DFT results

[r2SCAN on r2SCAN+rVV10 geometries] dried amorphous SiO2, with strained, exposed Si and 1.4 free OH per nm², adsorbed product of the step O-H* + HfCl4 → O-HfCl3* + HCl, coverage 0.69 per nm² (remark: one small patch, and a learned potential made the glass; the surface is metastable, as it has a lower form; the product may have lower forms): adsorbate-induced VL shift vs. the surface before adsorption = 0.09 eV